DFT results

| Compound | Symmetry | Functional | Remark | Energy per atom referenced to the F4̄3m structure [meV atom⁻¹] |
|---|---|---|---|---|
| TaNiGa | #189 | rSCAN | doubtful: it includes the strain energy of another functional's geometry | 28.46 |